optB88-vdW//rev-vdW-DF2 gives surface decomposition of CH3* to CH2* + H* on the Si termination of TiSi2(111) in the C54 phase (remark: not checked against measurements) a ΔE of reaction with adsorbates at infinite separation of 0.35 eV.
ωB97X-D3(BJ) predicts that gaseous Mg(SMe)2⁻ (doublet, anion of: bis(methanethiolato)magnesium) has a Hirshfeld charge of the magnesium atom of 0.03 e, a least positive Hirshfeld charge on one methanethiolato ligand of -0.52 e, a most positive Hirshfeld charge on one methanethiolato ligand of -0.51 e, a Hirshfeld ρ_s(Mg) of 0.81, a lowest Hirshfeld spin population on one methanethiolato ligand of 0.07 and a highest Hirshfeld spin population on one methanethiolato ligand of 0.12.